* Si2CGe [Pmm2, No. 25], neutral vacancy on the Ge sublattice, 32 atoms per supercell: LDA density of states within about 0.4 eV of the Fermi energy 0.185 states/eV per atom
* Sn5CdO6 [Pmm2, No. 25], two-dimensional (2D) nanosheet, 2L: LDA energy of cleavage 0.62 J/m2
* WSi2, (0001) film, about 9 Å thick, with Mo for the outermost W: PBE density of states within about 0.2 eV of the Fermi energy 0.481 states/eV per atom
* AuPd6Mg [P4/mmm, No. 123], Ag on the Pd site (next to 4 Au and 8 Pd), 1/24 substitution: LDA density of states within about 0.4 eV of the Fermi energy 0.846 states/eV per atom
* CeOS [P3m1, No. 156]: MACE-MPA-0+D3(BJ) (machine-learned potential) enthalpy of formation -2.67 eV atom⁻¹
* ZrSi2-type hafnium digermanide, neutral H interstitial, Ge-rich environment, 30 atoms per supercell: PBEsol formation enthalpy 1.01 eV
* Ni2GeSi [Pmm2], (110) surface, 9.1 Å film: PBE avg. NN distance rNN 2.347 angstrom, geometric slab thickness excluding atomic radii 7.256 angstrom, shortest nearest-neighbor distance 2.286 angstrom
* TiHfN2 [P-6m2, No. 187], neutral Ti-on-Hf antisite, 36 atoms per supercell: PBEsol average outward displacement of the defect's nearest neighbors -0.034 angstrom, largest displacement magnitude among host-lattice atoms 0.036 angstrom